* amorphous Ga2O3, Ga atom (bonded to 4 O; 2.33 Å from the defect) at an O vacancy (charge +2; the missing O was bonded to 3 Ga; nearest metals Ga at 1.9 Å, Ga at 2.1 Å, Ga at 2.3 Å, Ga at 3.0 Å and Ga at 3.1 Å): r²SCAN (remark: such values missed their lab check; a learned potential made the glass; includes a lasting rearrangement of the glass) C_Q(⁷¹Ga) 29.4 MHz, EFG asymmetry parameter η 0.65
* amorphous InGaZnO4 of low density (5.53 g/cm³), Zn atom (bonded to 5 O; to 4 O without the defect; 3.19 Å from the defect) at an O vacancy holding two H (charge 0; as two H on metals; the missing O was bonded to 1 In, 1 Ga and 1 Zn; nearest metals Zn at 2.6 Å, In at 2.6 Å, Ga at 2.7 Å, Zn at 2.9 Å and Zn at 3.2 Å): LAK on r2SCAN geometries (remark: such values missed their lab check; a learned potential made the glass) QCC C_Q for Zn-67 13.2 MHz
* bare monoclinic HfO2(-111), ordered monolayer of the alcohol C8H18O (R-OH → RO* + H*, R = octyl, H* on a surface anion): optB88-vdW on rev-vdW-DF2 geometries (remark: this kind of calculation missed its lab check; at one density or more, protons moved, so the layer isn't quite the equation's product) more stable of the coverages 2.29 and 4.58 by energy per molecule 2.29 molecules/nm²
* diamond-structure Ge (Fd-3m) in which Bi replaces 0.463% of the atoms (N_Bi = 2.0×10²⁰ cm⁻³), periodically repeated neutral dopants, lattice constants fixed at the undoped r2SCAN values, no SOC, L-point conduction band edge: TASK on r2SCAN geometries (remark: not checked against measurements) shift of the valence band maximum on doping, referenced to the host atomic cores -0.014 eV, spectral weight retained by the valence band edge 100 %, Bi character of the VBM 0.6 %, conduction-band shift ΔEc relative to the undoped crystal, aligned at the host cores -0.037 eV, spectral weight PKm(k) of the conduction band edge state 98 %, projection of the CBM state onto Bi 1.3 %
* bare Mo(110), C atom (bonded to H, O and C, and to 2 Mo of the surface) of intact adsorbed MeCHO, coverage 0.89 per nm²: r2SCAN on r2SCAN+rVV10 geometries ground-state Bader charge of C 0.06 e, net Bader charge of the core-ionized carbon atom, core-hole charge included -0.68 e, extra electrons in the adsorbate's Bader volumes with the core hole relative to the ground state (overestimate of charge transfer) 0.71
* (100)-oriented silicon (2x1 reconstruction, each dimer atom passivated by one hydrogen atom), ordered monolayer of the alkene C8H7F9 (Si-H* + R-CH=CH2 → Si-CH2CH2R*, R = 1H,1H,2H,2H-perfluorohexyl), 3.38 molecules/nm², 2 per cell: BEEF-vdW on rev-vdW-DF2 geometries (remark: not checked against measurements) reaction energy per molecule relative to the uncoated surface and gas-phase molecules (negative = favorable) -1.69 eV
* pyridine adsorbed on hydroxylated monoclinic ZrO2(-111), with 4.5 bridging OH per nm², coverage 0.75 per nm², intact: r2SCAN+rVV10 (remark: not checked against measurements) adsorption energy (negative if bound) -1.19 eV
* tetragonal MoSi2 (molybdenum disilicide) (I4/mmm, #139), substitutional Fe on the Mo site at a stacking fault on the (110) plane, fault vector 1/4[1-11]: r²SCAN (remark: not checked against measurements) segregation energy at the site closest to the fault plane (negative = bound) 0.296 eV, segregation energy at the lowest-energy site near the fault (negative = bound) -0.038 eV